Zn and Ge co-doped wurtzite AlN (16.7% and 16.7% of cation sites, respectively), cell and ions relaxed to zero stress, single Al32Zn8Ge8N48 SQS cell by HSE (remark: this method missed its lab check) => computed electronic band gap (counting any defect levels) 3.24 eV